Computed values

With r2SCAN+rVV10, we obtain for Na3In3USe8 (space group R-3m, no. 166) a mean Bader basin volume (Na) of 9.7 Å³, a mean Bader basin volume (In) of 16.7 Å³, a mean Bader basin volume (U) of 20.4 Å³ and a mean Bader basin volume (Se) of 35.3 Å³.
Calculations on BaCaTi<sub>2</sub>O<sub>6</sub> (space group #38) with r2SCAN yield a mean Bader basin volume (Ba) of 20.6 Å³, a mean Bader basin volume (Ca) of 12.3 Å³, a mean Bader basin volume (Ti) of 7.2 Å³ and a mean Bader basin volume (O) of 13.3 Å³.
With r2SCAN, we obtain for Rb<sub>2</sub>KAl<sub>3</sub>F<sub>12</sub> (space group #166) a mean Bader basin volume (Rb) of 27.7 Å³, a mean Bader basin volume (K) of 17.6 Å³, a mean Bader basin volume (Al) of 3.0 Å³ and a mean Bader basin volume (F) of 14.5 Å³.
With r2SCAN, we obtain for Sr<sub>2</sub>Zn<sub>4</sub>SnGe<sub>3</sub> (space group #115) a mean Bader basin volume (Sr) of 19.3 Å³, a mean Bader basin volume (Zn) of 17.4 Å³, a mean Bader basin volume (Sn) of 27.0 Å³ and a mean Bader basin volume (Ge) of 25.5 Å³.